Computed values

When cubic Ag(111) on top of hexagonal MoTe2(0001) is calculated with r2SCAN+rVV10 (remark: this method failed a lab check: work of separation), the ideal work of separation (W_sep) is 0.834 J m⁻².